Computed values

Ac$_3$GeS$_2$ in No. 71; r²SCAN; cell volume per atom 30.9 Å^3/atom
ScGeSe in No. 129; r2SCAN+rVV10; cell volume per atom 19.4 Å^3/atom
Pd$_6$PrCa in No. 123; r²SCAN; compression modulus 116 GPa
Al$_2$NiTe$_4$ in No. 166; r2SCAN+rVV10; theoretical smallest valence-to-conduction band separation at the same k-point 0.84 eV
WSc$_5$LuN$_8$ in No. 71; r²SCAN; magnetic moment per atom 0.00 μB per atom
LiZn3InS5 in P1; r2SCAN+rVV10; magnetic moment per atom 0.00 μB per atom
Mo$_2$TiInO$_6$ in No. 38; r²SCAN; ρ 5.25 g cm⁻³; E$_{compound}$ − E$_{competing}$ phases 148 meV/atom; atomization energy per atom 5.66 eV/atom; electronic DOS g(E$_F$) 0.40 per eV per atom
W$_2$InN$_3$ in No. 187; r²SCAN; compression modulus 245 GPa
Na4Mg3ZnH12 in P-1; r²SCAN; cell volume per atom 10.6 Å^3/atom
Ta$_3$Ti$_5$N$_8$ in No. 229; r²SCAN; theoretical VBM–CBM gap 0.00 eV
RhPd$_5$Te$_4$ in No. 1; r²SCAN; compression modulus 93 GPa
CaAcSi2 in Amm2; r²SCAN; magnetic moment per atom 0.00 μB per atom
OsSiAsP in Pnma, (101) surface; r²SCAN; surface energy 1.54 J/m^2
Pr₂CoRu₃Si₄ in P4̄m2, No. 115; r²SCAN; ρ 7.37 g cm⁻³; E$_{compound}$ − E$_{competing}$ phases 14 meV/atom; electronic DOS g(E$_F$) 0.46 per eV per atom
Y2O2(CN2) in P-3m1; r²SCAN; compression modulus 130 GPa
Mg$_2$SrI$_6$ in No. 162; r²SCAN; compression modulus 24 GPa